Calculated properties

| Crystal | Space group | System | Theory | Remark | Result |
|---|---|---|---|---|---|
| zinc blende gallium(III) arsenide | F-43m, no. 216 | substitutional F impurity at the As site | r²SCAN | - | shortest F–Ga bond length, q = +2 2.05 Å; displacement of F from the lattice site in charge state +2 0.80 Å; shortest F–Ga bond length, q = 0 2.04 Å; displacement of F from the lattice site in charge state 0 1.11 Å |
| dissociation of adsorbed N2H4 into 2 adsorbed NH2 on Mo(110) | - | - | rev-vdW-DF2 | this method missed its lab check | ETS − EIS, with the adsorbed reactant as initial state 0.28 eV; TS energy vs. gas-phase reactant -1.45 eV |
| CoCp(CO)2 adsorbed on Si(100)-(2×1), with one OH and one H on each dimer, and every OH on the same side of the row | - | molecular adsorption, coverage 0.85 nm⁻² | ωB97M-V//r2SCAN+rVV10 | not checked against measurements | energy of adsorption, negative when adsorption is favorable -0.60 eV |
| gas-phase dissociation Me2C=CH2⁺ → CH3C(CH)CH3⁺ (rearranged) + H | - | parent molecule: isobutene | ωB97M-V//ωB97X-D3(BJ) | not checked against measurements | dissociation energy at 0 K 2.80 eV |
| gaseous MoO(OMe)2 | - | name: dimethoxooxomolybdenum | CCSD(T)//ωB97X-D3(BJ) | not checked against measurements | first VDE of the corresponding monoanion 1.25 eV |
| (01-12) InF3 | - | reaction In(Me2amd)* + F* + H(Me2amd)(g) → In(Me2amd)2* + HF(g) (Me2amd = N,N'-dimethylacetamidinate) at a top In atom (originally bonded to 6 F), 1.17 nm² surface cell | r2SCAN+rVV10 | not checked against measurements; a state may be metastable | reaction energy of ligand uptake 0.93 eV |
| free-standing (112) slab of tetragonal (P42/nmc) ZrO2 with 5 cation layers | - | clean slab with symmetry constraints, indexed to a 3.6 × 3.6 × 5.2 Å bulk cell | r2SCAN+rVV10 | not checked against measurements; keeps its phase only while its symmetry is held | mean surface M–(μ_3-O) bond distance 2.20 Å; mean Bader charge qB of μ_3-O at the surface -1.31 e |
| dissociative electron attachment to gas-phase F3NO yielding O⁻ and NF3 | - | - | r2SCAN-D4//ωB97X-D3(BJ) | not checked against measurements | thermochemical onset at 0 K 1.85 eV |
| monoclinic gallia | - | Ga vacancy, charge +1, spin 1, on the Ga site with 4 O at a mean 1.84 Å, about C1 symmetry, nucleus: Ga with 6 O at 1.90 to 2.12 Å, 1.97 Å from the atom with the most spin | HSE | a lower, rearranged state exists; the state is in doubt | ⁶⁹Ga quadrupole coupling constant 18.3 MHz; quadrupolar asymmetry parameter ηQ 0.04; net unpaired spin inside the atomic Voronoi polyhedron -0.007 electrons; s-projected spin magnetization within the atom's PAW sphere -0.005 electrons; PAW-sphere p spin population of the atom -0.008 electrons; d contribution to the site's PAW-sphere spin magnetisation 0.001 electrons |
| the reaction Cu(acac)2* → Cu(CH3C(O)CHC(CH2)O)(acac)* + H* on Al-terminated θ-CuAl2(001) precovered with 1.1 acac per nm² | - | 1.83 nm² cell, acac: acetylacetonate | RPBE//rev-vdW-DF2 | the clean surface's value is doubtful | ΔΔE_TS (covered − clean, each vs. gas phase) 0.53 eV |
| polar orthorhombic (Pca21) HfO2 with Si on 6.25% of the cation sites | - | stress-free, one quasi-random Hf30Si2O64 cell | HSE | not checked against measurements | mean high-frequency relative permittivity 4.33 |
| bare Cu(111) | - | reaction Ru(tmm)(CO)3 → Ru(CO)3* + tmm* (Ru(tmm)(CO)3 = tricarbonyl(trimethylenemethane)ruthenium) at a full inhibitor layer of benzenethiol (bound by PhSH → C6H5S* + ½ H2; 5.4 per nm²), less one molecule per cell,, 1.48 nm² cell | rev-vdW-DF2//r2SCAN+rVV10 | not checked against measurements; a lower path may exist; includes a rearrangement of the surface; the inhibitors move aside, over an unknown barrier; the top may be a constrained point on the way into the layer | apparent activation energy relative to the separated reactants 4.07 eV; shift of the transition-state energy by the inhibitor, inhibited less uninhibited surface, each at its best site 4.07 eV |
| Sn(NMe2)4 adsorbed on bare Co(0001) | - | coverage 0.68 per nm², reacted: split into SnC6H18N3 (on Co) and C2H6N (on Co), 1 Sn-N bond opened | vdW-DF2 | the same calculation in r2SCAN+rVV10 missed its lab check; other products may be lower | adsorption energy of the reacted state relative to the gas-phase molecule (negative if exothermic) -2.45 eV |
| trigonal Te | P3121 | interstitial Ni | r2SCAN+rVV10 | - | Q_Bader(Ni), q = +1 0.15 e; Q_Bader(Ni), q = 0 0.06 e |
| β-Si3N4(0001) with 6.0 NH2 and 6.0 NH per nm² | - | C atom (in C3H12HfN3; bonded to 2 H, N and C) of the adsorbed product of the step N-Hf(NH2)(NEtMe)2* + NH3 → N-Hf(NH2)2(NEtMe)* + HNEtMe (earlier: Hf(NEtMe)4 binds at N-H and loses NEtMe as HNEtMe, then NH3 replaces the grafted group's NEtMe with NH2, releasing HNEtMe), coverage 0.67 per nm² | HSE06 ΔSCF on r2SCAN+rVV10 geometries | its lab check passed, but had no case like this; the product may have lower forms | C 1s BE (vs. E_vac of the adsorbate-free surface, one-point calibration to experiment) 289.48 eV |
| clean (110) facet of W | - | (cyclopentadienyl)tris(dimethylamido)hafnium adsorbed on a full inhibitor layer of diethyl sulfide (bound by Et2S → C2H5S* + C2H5*; 2.7 per nm²), less one molecule per cell,, A = 1.48 nm², P = 10 Pa | transition-state theory on r2SCAN+rVV10 | not checked against measurements; the inhibitors move aside, over an unknown barrier; with estimated vibrations | log10 of the equilibrium fractional coverage of the molecular (non-dissociated) precursor state at 250 °C, ignoring its reactions -8.6 |
| butanal adsorbed on 4H-SiC(0001), with one OH on each top Si atom | - | molecular adsorption, coverage 1.02 nm⁻² | ωB97M-V//r2SCAN+rVV10 | not checked against measurements; an idealized termination | energy of adsorption, negative when adsorption is favorable -0.52 eV |
| near-interfacial V_Si center in a SiO2-on-Si(110) stack | - | 1.0 Å into Si from interface 1, site bonded to 1 O and 3 Si | HSE | one site in one model | total spin magnetic moment (q = +1) 1 Bohr magnetons; min. O-Si distance across vacancy (charge state +1) 1.64 Å; Hirshfeld spin on the main spin-bearing atom, Si, q = +1 0.54 Bohr magnetons |
| bond cleavage in gaseous BClI2⁻ yielding BI2⁻ and a neutral Cl atom | - | - | ωB97M-V//ωB97X-D3(BJ) | not checked against measurements | dissociation energy at 0 K 4.10 eV |
| Si on Se's site in free-standing monolayer 1T-PtSe2 | - | - | HSE | such sites, shapes and spins missed their lab check | net spin magnetic moment (q = +1) 1 Bohr magnetons; nearest-neighbor Si–Pt distance in charge state +1 2.26 Å; Bader (QTAIM) charge of the Si atom, q = +1 1.81 e; net spin magnetic moment (q = 0) 0.0 Bohr magnetons; nearest-neighbor Si–Pt distance in charge state 0 2.28 Å; Bader (QTAIM) charge of the Si atom, q = 0 1.85 e |
| Rh on Nb's site in amorphous NbN | - | mean over sites | r²SCAN | not checked against measurements; a learned potential made the glass; some hops end in hardly any well; sites were chosen for an easy hop of the host's atom | migration barrier into a neighboring Nb vacancy 0.83 eV; ΔQ relative to Nb self-diffusion (ΔEm − Eb, vacancy mechanism, Eb > 0 for attraction) -0.42 eV |
| alpha-aluminium oxide | R-3c, no. 167 | substitutional Mg impurity at the Al site, charge-state-specific ground-state geometry | HSEsol | not checked against measurements | P_min (q = -1, EF at VBM), lowest principal value of the elastic dipole tensor Pij (P > 0 for expansion) 1.1 eV; median eigenvalue of Pij for q = -1 and EF = Ev (positive = lattice expansion) 10.7 eV; most positive principal value of the elastic dipole tensor for charge state -1, Fermi level pinned at the VBM (positive for an expansive defect) 10.7 eV |
| moly disilicide | I4/mmm, no. 139 | free-standing (101) slab, 0.59 nm thick,, 6 atomic layers, Si termination top and bottom, bulk-truncated d12(Si–Mo) = 0.99 Å, ordered O adatoms (7.4 nm⁻²) on the top face only | RPBE on rescaled r2SCAN geometries | this method missed its lab check on elements' work functions | average work function of the top and bottom surfaces 5.55 eV |
| gas-phase reaction Hf(CH3O)(MeCp)2(CH3) + Si(NH2)4 → Hf(NHSi(NH2)3)(MeCp)2(CH3) + CH3OH | - | second reactant: a molecular model of an amino group; surface modeled: silicon nitride | PW6B95-D3(BJ)//ωB97X-D3(BJ) | not checked against measurements | activation enthalpy at 298 K relative to the separated reactants on the singlet surface 56.8 kJ mol⁻¹ |
| bare TiN(100) | - | methoxytrimethylsilane adsorbed, 1.16 nm² cell | RPBE//r2SCAN+rVV10 | not checked against measurements | E_ads of the molecule (negative = bound) 0.45 eV |
| Si2=N• dangling bond near the Si3N4/polar GaN interfaces | - | 1.8 Å into the amorphous Si3N4 from interface 2, the N face, (000-1), of GaN against Si3N4, total charge 0, reaction: among the atoms of N• + H2, a step that breaks N-H and N-H and forms N-H | RPBE | one path at one site in one model; a more direct path may be much lower; more than one step, with one saddle converged; the products have a lower arrangement; not checked against measurements | back-reaction barrier, Eb,rev 0.06 eV |
| H-terminated Si(001)-(2×1) | - | reaction Si3H8(g) + H* → SiH3* + Si2H6(g) (exchange with a surface group; the molecule's Si atom gives one of its own H atoms to the leaving group, and takes the surface's) at a surface Ge atom next to Si, 2.36 nm² surface cell | r2SCAN+rVV10 | not checked against measurements | activation barrier from the adsorbed state 1.78 eV; TS energy vs. separated reactants 1.37 eV; barrier for the back reaction of the adsorbed products 2.03 eV; maximum uphill energy along the full pathway through desorption, from any state to any later one 1.78 eV |
| gaseous AlH(NEt2)⁺ | - | singlet, cation of: (diethylamido)hydridoaluminium | ωB97X-D3(BJ) | - | q_Hirshfeld(Al) 0.76 e; Hirshfeld partial charge on the terminal hydrogen bound to the central aluminum -0.07 e; net Hirshfeld charge on the diethylamide ligand 0.31 e |
| reaction Al(C2H5)(EtCp)* → Al(EtCp)* + C2H5* on Al/Ir-terminated IrAl(110) | - | - | harmonic transition-state theory on rev-vdW-DF2 | this method missed its lab check on barriers; a much lower path may exist; no saddle was found on the path | log10(kf/s⁻¹) at 200 °C 2.5; log10(kf/s⁻¹) at 300 °C 4.7; log10(kf/s⁻¹) at 400 °C 6.2; log10 of the reverse rate coefficient in s⁻¹ per surface site at 300 °C, for unit coverages of the reacting species 5.3 |
| amorphous SiO2 with 4.1 OH per nm² | - | MoO2Br2 adsorbed on a full inhibitor layer of bis(dimethylamino)dimethylsilane (bound by SiMe2(NMe2)2 + H* → SiC4H12N* + C2H7N; 2.1 per nm²), 1.45 nm² cell | r2SCAN+rVV10 | one patch of a glass that a learned potential made; the slab has a lower form | smallest separation between an Mo atom of the molecule and an N atom of an inhibitor 2.38 Å; precursor Mo height relative to the top of the undisturbed layer (highest heavy atom) 1.9 Å; Q_Bader(adsorbate) -0.20 e |
| free-standing (001) slab of polar orthorhombic (Pca21) Hf0.5Zr0.5O2 with 12 cation layers | - | P along c, Hf and Zr ordered on alternate planes, F⁻ adsorption on the positive side and F-for-O substitution on the negative side, 1 of each per 26 Å² | r2SCAN+rVV10 | not checked against measurements | average metal–fluorine bond distance for F bonded to 2 cations at the positively poled surface 2.28 Å; mean QTAIM charge of F with 2 nearest-neighbour cations at the polarisation's positive face -0.78 e; average metal–oxygen bond distance for O bonded to 2 cations at the positively poled surface 1.98 Å; mean QTAIM charge of O with 2 nearest-neighbour cations at the polarisation's positive face -1.27 e; average metal–oxygen bond distance for O bonded to 4 cations at the positively poled surface 2.19 Å; mean QTAIM charge of O with 4 nearest-neighbour cations at the polarisation's positive face -1.35 e |
| amorphous gallium zinc oxide with an atomic Ga:Zn ratio of 1:1 | - | Ga atom (with a share of the trapped electrons; neighbours O at 1.82, 1.87 and 1.99 Å; nearest metal Zn at 2.62 Å; 1.5 Å from the defect) at an O vacancy holding one H (charge -1; as H on metal; the missing O was bonded to 1 Ga and 3 Zn; nearest metals Ga at 1.5 Å, Zn at 1.7 Å, Zn at 1.8 Å, Zn at 2.0 Å and Ga at 3.3 Å) | r²SCAN | a learned potential made the glass; metals trap two of the electrons, and in HSE06 such forms are almost never as stable as charge +1 | increase in s-electron count within the atomic sphere relative to the same atom without the defect 0.09 |